Pm-3m HfIr3(110) on R-3c LaAlO3(10-14) by r2SCAN+rVV10 => minimum atom–atom distance between film and substrate 2.01 Å, interface dipole (ID) 0.370 eV